Computed values

Task: estimate the DFT (r2SCAN) result for an O atom (bonded to 2 In, 1 Ga and 1 Zn; to 2 In and 1 Ga without the defect; 2.16 Å from the defect) at an O vacancy holding one H (charge -1; as H on metal; the missing O was bonded to 2 In and 1 Zn; nearest metals In at 1.8 Å, In at 1.8 Å, Zn at 2.0 Å, Ga at 3.0 Å and Ga at 3.4 Å) in amorphous InGaZnO4 (cooled at 3 K/ps) (remark: such values missed their lab check; a learned potential made the glass; metals trap two of the electrons, and in HSE06 such forms are almost never as stable as charge +1).
Answer: nuclear quadrupole coupling constant C_Q of ¹⁷O 3.22 MHz and asymmetry parameter of the nuclear quadrupole interaction 0.53

Task: estimate the RPBE//r2SCAN+rVV10 result for the initially clean β-Si₃N₄(101̄0) surface with 2 N replaced by 3 O at each of 6.0 sites per nm² (periodic surface cell, 1.32 nm² in area) (remark: the slab may be too thin).
Answer: modification-induced vacuum level shift, measured against the potential deep inside the slab -0.55 eV

Q: What does DFT-PBEsol give for interstitial Sn in monoclinic ZrO2 (P21/c) (in the lowest form on its migration path) (remark: a rival form or path lies close; not checked against measurements)?
A: The lowest eigenvalue of the elastic dipole tensor in charge state 0 (positive for lattice expansion) is 11.6 eV, the intermediate principal elastic dipole component, charge 0 (sign convention: positive = expansive) is 25.2 eV and the highest principal component of the elastic dipole tensor, P_max (charge state 0, positive for expansion of the host) is 28.5 eV.

Q: What does r2SCAN + Landauer transport give for the (22-41)[1-100] symmetric tilt grain boundary in AlB2-type TiB2 (remark: this method missed its lab check on pure metals' clean boundaries)?
A: The RA is 2.97 fΩ m², the average electron reflection coefficient is 50.8 % and the G/A (Landauer) is 0.1709 ×10¹⁵ S/m².

Q: What does optB88-vdW//r2SCAN+rVV10 give for the reaction O-H* + Ru(tmm)(CO)3 → O-Ru(CO)3(tmm·H)* (Ru(tmm)(CO)3 = tricarbonyl(trimethylenemethane)ruthenium) at a full inhibitor layer of (dimethylamino)trimethylsilane (bound by SiMe3(NMe2) + H* → SiC3H9* + C2H7N; 2.8 per nm²), less one molecule per cell, on amorphous SiO₂ surface with an OH density of 4.1 nm⁻² (1.45 nm² of surface per supercell) (remark: not checked against measurements; one patch of a glass that a learned potential made; the slab has a lower form)?
A: The transition-state energy relative to the separated reactants is 0.84 eV, the E_a from the adsorbed state is 1.68 eV, the ΔE‡ shift of the TS level by the inhibitor (inhibited − uninhibited, best site on each) is 0.94 eV and the reaction energy from the separated reactants to the adsorbed products is -0.38 eV.

Q: What does transition-state theory on rev-vdW-DF2//r2SCAN+rVV10 give for the reaction [C8H17S]* + HfCp(NMe2)3 → NMe2* + [C8H17S]Hf(C5H5)(NMe2)2 (HfCp(NMe2)3 = (cyclopentadienyl)tris(dimethylamido)hafnium) at a full inhibitor layer of 1-octanethiol (bound by OctSH → C8H17S* + ½ H2; 6.1 per nm²), less one molecule per cell, on clean (111) facet of Cu (10 Pa gas pressure, 1.48 nm² cell) (remark: not checked against measurements; a lower path may exist; from a constrained structure, not a true saddle; the final products' energy is unknown; with estimated vibrations)?
A: The log10(net TOF / s⁻¹) at 150 °C, without competing reactions is -77.1, the log10(net TOF / s⁻¹) at 250 °C, without competing reactions is -62.9 and the log10(net TOF / s⁻¹) at 350 °C, without competing reactions is -53.2.

Task: estimate the LAK on r2SCAN geometries result for a Ga atom (neighbours O at 1.84, 1.86, 1.94 and 1.96 Å; nearest metal In at 2.99 Å; 2.01 Å from the defect) at an O vacancy (charge +1; the missing O was bonded to 1 In and 2 Ga; nearest metals Ga at 1.8 Å, Ga at 2.0 Å, In at 2.3 Å, Ga at 3.4 Å and Zn at 3.6 Å) in a-InGaZnO (In:Ga:Zn = 2:3:1) (remark: not checked against measurements; a learned potential made the glass; the isotropic part lacks core polarization; this form is never the stable one in HSE06).
Answer: isotropic ⁶⁹Ga hyperfine interaction A_iso 172 MHz, principal ⁶⁹Ga hyperfine coupling constant of smallest magnitude 155 MHz, principal ⁶⁹Ga hyperfine coupling constant of intermediate magnitude 159 MHz and largest-magnitude principal component of the gallium-69 hyperfine interaction 202 MHz

Q: What does PBEsol + non-self-consistent spin-orbit coupling on rescaled r2SCAN geometries give for a free-standing 0.68 nm thick (110) film of WSi2 (I4/mmm) (3 atomic layers, with 5.6 N atoms/nm² adsorbed in an ordered layer on the top face, 300 K, current along [1-1-1]) (remark: not checked against measurements)?
A: The ballistic conductance per unit width at E − E_F = -0.2 eV is 5.97 G₀/nm, the ballistic conductance per unit width at E − E_F = -0.1 eV is 5.65 G₀/nm, the ballistic conductance per unit width at E − E_F = +0.1 eV is 5.45 G₀/nm and the ballistic conductance per unit width at E − E_F = +0.2 eV is 4.59 G₀/nm.

Q: What does DFT (r2SCAN) give for an O atom (bonded to 3 Ga; 3.70 Å from the defect) at interstitial H (charge -1; as a hydroxyl; nearest metals In at 2.6 Å, Ga at 2.6 Å, In at 2.8 Å, In at 2.8 Å and In at 3.1 Å) in amorphous indium-gallium oxide (3:1 In:Ga) (remark: not checked against measurements; a learned potential made the glass; it may ionize in a larger cell; metals trap two of the electrons, and in HSE06 such forms are almost never as stable as charge +1; includes a lasting rearrangement of the glass; without the cell's charged background, about 0.2 eV higher per unit of positive charge; with the core hole its sign may differ)?
A: The O 1s XPS binding energy shift (initial-state approximation) referenced to the mean of all O sites in the defect-free film is -0.22 eV and the initial-state oxygen 1s core-electron binding energy minus that of the same atom without the defect is -0.26 eV.

Task: estimate the DFT (r2SCAN) result for scandium and tantalum co-doped ZrO₂, monoclinic P21/c polymorph, 12.5% and 12.5% of cation sites respectively (fully relaxed Zr₂₄Sc₄Ta₄O₆₄ supercell, one special quasi-random structure) (remark: not checked against measurements).
Answer: ΔE relative to the polar Pca2_1 phase -51.7 meV per formula unit

Task: estimate the r2SCAN+rVV10//rev-vdW-DF2 result for CH2CHC adsorbed on Si-terminated hexagonal MoSi2(10-11) (remark: the same calculation in rev-vdW-DF2 missed its lab check).
Answer: formation energy ΔE_f with respect to gaseous CH₄ and H₂ 3.31 eV

Task: estimate the optB86b-vdW result for an antiparallel bilayer of PtSe2 sliding from AbC AcB to AbC BaC stacking (at -2% biaxial strain, sites lettered from the bottom, anions in capitals) (remark: not checked against measurements; sensitive to the choice of valence shells).
Answer: line energy of a shear domain wall in the Frenkel-Kontorova model 0.851 eV/nm, tensile domain wall energy γ_DW from the Frenkel-Kontorova model 1.461 eV/nm and FK-model width of a tensile domain boundary 4.71 nm

Q: What does a collision-limit estimate on PBE0-D3(BJ) with Lindemann falloff give for the gas-phase reaction H2O2 → 2 OH (remark: not checked against measurements)?
A: The log10 of the upper limit to the rate constant in s⁻¹ at 300 °C in 100 Pa of N₂ is -7.5.

Q: What does r2SCAN+rVV10 give for the etch step (*Ge)2(*SiH)GeH + F2(g) → (*Ge)(*SiH)GeHF + *GeF (F2 breaking the Ge-Ge back bond) on (100)-(2×1) Si₀.₅Ge₀.₅ with one H on each dimer atom (periodic surface cell, 1.22 nm² in area) (remark: one random arrangement of the alloy)?
A: The length of the new Ge-F bond in the product (shorter of two) is 1.76 Å and the length of the new Ge-F bond in the product (longer of two) is 1.79 Å.

Q: What does RPBE-D3//r2SCAN+rVV10 give for Ga₂Cl₆ adsorbate on a hydroxylated α-Al₂O₃(0001) surface with a bridging OH coverage of 15.3 per nm² (coverage 0.73 per nm², reacted: split into 2 × GaCl3 (on O), 2 Ga-Cl bonds opened) (remark: not checked against measurements; other products may be lower)?
A: The reactive adsorption energy relative to the gas-phase molecule (negative = exothermic) is -2.55 eV.

Task: estimate the ωB97X-D3(BJ) result for the first-order saddle point on the gas-phase ligand-exchange pathway from MoO₂Br₂ + SiH(CH₃)₃ to MoH(O)₂Br + SiBr(CH₃)₃ (along the singlet reaction coordinate).
Answer: length of the developing silicon–bromine bond 2.66 Å and Mayer bond order of the developing silicon–bromine bond 0.46

Task: estimate the DFT (r2SCAN) result for interstitial F paired with O on the N site (Fᵢ–O_N) in gallium nitride (GaN) (energetically preferred configuration in each charge state) (remark: not checked against measurements).
Answer: V_rel (q = 0) 8.6 Å^3, dE_f/dε for biaxial strain in the (001) plane, tension positive, q = 0 -94 meV/% and dE_f/dε (uniaxial stress ∥ [100], tensile ε > 0, q = 0) -32 meV/%

Q: What does DFT (r2SCAN) give for wurtzite Al0.75Sc0.25N with La on 16.7% of the cation sites ((0001) film at -1% biaxial strain, one quasi-random Al28Sc12La8N48 cell) (remark: not checked against measurements)?
A: The a lattice parameter is 3.336 Å and the c is 5.274 Å.

Q: What does ωB97M-V//ωB97X-D3(BJ) give for the reaction ScCl₂(SH)⁺(g) → ScCl₂(g) + SH⁺(g) (remark: not checked against measurements)?
A: The ΔE of dissociation at 0 K is 4.63 eV.

Task: estimate the ωB97M-V//r2SCAN+rVV10 with a CCSD(T) cluster correction result for the etch step (*Si)SiH2F → *SiF + SiH2(g) (SiH2 leaving) on Si(111) with every top Si atom bearing a single H (periodic surface cell, 1.15 nm² in area) (remark: r2SCAN+rVV10 missed its lab check on barriers; the products lie above the transition state; the saddle covers only part of the step).
Answer: E_a 2.64 eV

Task: estimate the RPBE//rev-vdW-DF2 result for the reaction CH2CO* → CHCO* + H* on Ru(10-11) (remark: not checked against measurements).
Answer: surface reaction energy ΔE, each adsorbate in its own cell -0.13 eV

Task: estimate the DFT (LDA) result for rock salt Al0.67Sc0.33N with Gd on 16.7% of the cation sites (stress-free, one quasi-random Al24Sc16Gd8N48 cell) (remark: the same calculation in HSE06 missed its lab check; 4f levels left out).
Answer: calculated bandgap (counting any defect levels) 0.54 eV

Q: What does scalar-relativistic ωB97M-V give for an isolated pair of neutral Ne and Pd atoms (lowest electronic state found, head-on collision, by centre-of-mass energy) (remark: not checked against measurements)?
A: The minimum internuclear distance at a collision energy of 1 eV is 1.948 Å, the minimum internuclear distance at a collision energy of 3 eV is 1.698 Å, the minimum internuclear distance at a collision energy of 10 eV is 1.433 Å, the minimum internuclear distance at a collision energy of 30 eV is 1.195 Å, the minimum internuclear distance at a collision energy of 100 eV is 0.930 Å and the minimum internuclear distance at a collision energy of 300 eV is 0.696 Å.

Task: estimate the r2SCAN+rVV10 result for the reaction Hf(NMe2)4 → HfC8H24N4(H)* (in which the surface's O-H bond parts, with what it took from the surface in brackets; Hf(NMe2)4 = tetrakis(dimethylamido)hafnium) at a full inhibitor layer of (diethylamino)trimethylsilane (bound by SiMe3(NEt2) + H* → SiC3H9* + C4H11N; 2.5 per nm²) on amorphous HfO₂ surface with an OH density of 6.7 nm⁻² (1.19 nm² of surface per supercell) (remark: one patch of a glass that a learned potential made).
Answer: N–H distance between the reacting atoms in the transition state 1.34 Å and O–H distance between the reacting atoms in the transition state 1.19 Å